At the PBE level, tetragonal Ba2BiTaO6 (space group P4/mmm) (at 8 gigapascals) shows a volumetric change of -5.752 %.